corundum (Al$_2$O$_3$), tantalum at an interstitial site, total spin moment of 1 μB in the +4 charge state and 0 μB in the +3 charge state by HISS (remark: the same atoms are lower as another defect; an unsure charge correction) -> total mass-weighted distortion ΔQ (+4/+3) 4.55 amu^½ Å, peak atomic displacement for the +4/+3 charge-state pair 0.79 Å